Calculated properties

unsupported (001) nanosheet comprising 6 cationic layers of orthorhombic Pca21-Hf0.5Zr0.5O2, polar axis c, Hf and Zr in alternate planes, 1×2 cell, with 2 × (OH⁻ added on the positive face and H⁺ added on the negative face), doped with 2 Gd for Hf and 1 O vacancy per 53 Å² cell, dopants in the outermost cation layer at the polarization's positive face by LDA on r2SCAN+rVV10 geometries (remark: the same calculation in r2SCAN+rVV10 missed its lab check; includes a lasting rearrangement of the host; the doped film is only metastable with the dopants in the middle) -> segregation energy from the film's middle (negative if favorable) -0.430 eV per Gd